low-cristobalite SiO2(101) carrying 4.9 single (Q³) SiOH groups per 100 Å², reaction O-Zr(C5H5)(NMe2)2* + NH3 → O-Zr(NH2)(NMe2)2* + CpH (co-reactant's ligand exchange; following O-H* + ZrCp(NMe2)3 → O-Zr(C5H5)(NMe2)2* + HNMe2; the grafted Zr is bonded to one O of the surface), 1.63 nm² supercell by HSE06-D3(BJ)//r²SCAN+rVV10 (remark: not checked against measurements) => E_ads before reaction (negative = bound) -0.67 eV, ΔE_rxn (separated reactants → separated products) 1.13 eV, net energy change from isolated reactants to isolated products at the most favorable site examined 1.06 eV, reaction energy ΔE_r before product desorption, referenced to the separated reactants 0.57 eV, desorption energy E_des of the gaseous product 0.56 eV
(110)-oriented Si surface capped with H atoms, reaction Si(SiH3)4(g) + H* → Si(SiH3)3* + SiH4(g) (exchange with a surface group; the two bonds swap partners) at a surface Si atom, 1.25 nm² supercell by HSE06-D3(BJ)//r²SCAN+rVV10 (remark: not checked against measurements) => E_ads before reaction (negative = bound) -0.53 eV, ΔE_rxn (separated reactants → separated products) -0.52 eV
β-Si3N4(0001) with 6.0 Cl and 6.0 NH per nm², etch step (*N)SiCl3 + Cl2(g) → *NCl + SiCl4(g) (Cl2 breaking the last Si-N back bond; once the site has reacted with 2 HCl), 1.50 nm² cell by RPBE//r²SCAN+rVV10 (remark: not checked against measurements; includes the strain of a crowded layer) => E_ads of the reactant (negative if bound) 0.11 eV, ΔE (separated reactants → separated products) -1.35 eV, reaction energy before product desorption (relative to isolated reactants) -1.16 eV, desorption energy of the gas-phase product -0.19 eV
clean (110) surface of AlAs, reaction AsH2C(CH3)3(g) → AsH2* + C(CH3)3* (dissociative adsorption; AsH2 goes to the As atom and C(CH3)3 to the Al atom) at two bonded surface atoms (bare Al and bare As), 1.36 nm² surface cell by HSE06-D3(BJ)//r²SCAN+rVV10 (remark: not checked against measurements) => reactant adsorption energy (negative if bound) -1.42 eV, energy of reaction, from isolated reactants to product -1.22 eV
hydroxylated monoclinic HfO2(-111), with 2.3 terminal OH and 2.3 bridging OH per nm², reaction O-H* + GeCl4 → O-GeCl3* + HCl (first ligand exchange), 1.31 nm² cell by rev-vdW-DF2//r²SCAN+rVV10 (remark: not checked against measurements) => E_ads before reaction (negative = bound) -1.16 eV, net energy change from isolated reactants to isolated products at the most favorable site examined -0.64 eV
4H-SiC(0001) fully terminated by OH on the top-layer Si atoms, one per atom, reaction O-H* + AlMe3 → O-AlMe2* + CH4 (first ligand exchange), 0.98 nm² supercell by HSE06-D3(BJ)//r²SCAN+rVV10 with a CCSD(T) cluster correction (remark: not checked against measurements; on the hexagonally stacked one of this polytype's two terraces) => E_ads before reaction (negative = bound) -0.81 eV, ΔE_rxn (separated reactants → separated products) -2.53 eV, reaction energy ΔE_r before product desorption, referenced to the separated reactants -2.69 eV, desorption energy E_des of the gaseous product 0.16 eV
fluorinated β-Ga2O3(010) with 11.6 F/nm², ligand transfer F* + SiCl(CH3)3 → Cl* + SiF(CH3)3, which hands Cl to a top Ga atom (originally bonded to 3 F and 2 O), 1.37 nm² surface cell by HSE06-D3(BJ)//r²SCAN+rVV10 (remark: not checked against measurements; the surface is metastable, as it has a lower form) => reactant adsorption energy before reaction (negative means binding) -0.99 eV, ΔE_rxn (separated reactants → separated products) -0.83 eV, ΔE from separated reactants to adsorbed products, prior to desorption -1.67 eV, desorption energy (E_des) of the gas-phase product 0.84 eV
otherwise hydrogen-terminated Ge(110) surface, reaction Ga(C2H5)3(g) → Ga(C2H5)2* + C2H5* (dissociative adsorption) at two bonded surface atoms (bare Ge and bare Ge), 1.36 nm² surface cell by RPBE//r²SCAN+rVV10 (remark: not checked against measurements) => reactant adsorption energy (negative if bound) 0.29 eV, energy of reaction, from isolated reactants to product -0.66 eV